With r²SCAN, we obtain for KLa₂O₂S₄Ta [P1̄] a low-frequency dielectric constant of 27.3.